{"formula": "Au1 B1 Ti1", "sg": "#164", "xc": "HSE06", "remark": "doubtful: it includes the strain energy of another functional's geometry", "ΔEf [eV/atom]": -0.69}